When orthorhombic titanium hafnium oxide (TiHf2O6) (C222) is calculated with SevenNet-l3i5 (machine-learned potential), the incompressibility is 69 GPa.